β-phase Si₃N₄ (0001) surface with areal densities of 6.0 NH₂/nm² and 6.0 NH/nm², those unreacted N-H bonds that were held in place (22 per cell) around the step N-H* + SiMe3Cl → N-SiMe2Cl* + CH4, cell covering 1.5 square nanometres
functional: finite-field PBEsol
remark: not checked against measurements; each bond is taken as a local mode
sum of the infrared intensities of their stretching vibrations before the step, for light polarized along the surface normal: 222 km/mol

clean m-ZrO₂(1̄11), C atom (in C4H9S; bonded to 3 H and C) of reacted BuSH (split into C4H9S (on Zr) and H (on O)), adsorbate coverage of 0.75 per nm²
functional: PBEsol ΔSCF on r2SCAN+rVV10 geometries
remark: not checked against measurements; other products may be lower
core-level C 1s binding-energy shift (relative to C bonded to 3 H and C in gaseous BuSH): -0.81 eV

hydrolytic cleavage of the silicon–germanium bond of the SiGe model compound Si(OH)₂F-GeH₃ by H2O in an aqueous medium, 3 additional explicit water molecules, pure water, associative mechanism
functional: B3LYP-D4/C-PCM
remark: this method missed its lab check; ωB97M-V's barriers for Ge and SiGe are far above those from measured etch rates
Gibbs free energy increase at 25 °C between the two points that define the ωB97M-V barrier: 80.1 kJ/mol

zinc-blende ZnS (F-43m), Ag on Zn's site next to a vacancy of S, charge +1, atom: Zn with 3 S at 2.24 to 2.26 Å, 2.9 Å from the defect
functional: r²SCAN
ground-state partial charge on zinc from Bader analysis: 0.91 e
shift in the QTAIM atomic charge of Zn from its value in the defect-free crystal: -0.03 e

Mg substituted at the Ta position in non-crystalline Ta₃₉Al₁₄N₄₇, mean of the per-site values
functional: RPBE on r2SCAN geometries
remark: not checked against measurements; a learned potential made the glass; sites were chosen for an easy hop of the host's atom
binding energy of the solute–V_Ta pair at neighbouring sites (positive = bound): -0.21 eV

monoclinic hafnium(IV) oxide, oxygen–hafnium divacancy (V_O–V_Hf), 3-fold Hf-coordinated O site, mean distance 2.08 Å, total magnetic moment 0 μB for q = -2 and 1 μB for q = -3, metastable configuration for q = -2
functional: HSE06
ΔQ (-2/-3): 3.51 amu^½ Å
maximum displacement of any atom between the q = -2 and q = -3 geometries: 0.17 Å

ZnSe (F-43m) with As on 1.56% of the Se sites (3.4×10²⁰ cm⁻³), periodic array of neutral dopants, at the undoped r2SCAN lattice, site symmetry -43m
functional: r²SCAN
remark: not checked against measurements
mean As nearest-neighbour bond length: 2.390 Å
deviation of the arsenic position from the ideal site: 0.00 Å
mean NN distance d_NN of the replaced atom (undoped host): 2.454 Å

amorphous phase of In-Ga-Zn-O with 3:2:1 cation stoichiometry, Ga atom (bonded to 4 O at 1.82 to 1.86 Å), melt-quench model no. 7, without defects
functional: r2SCAN with semicore states
remark: such values missed their lab check; a learned potential made the glass; the sign means little, as η is near 1
⁷¹Ga quadrupole coupling constant (C_Q): 8.9 MHz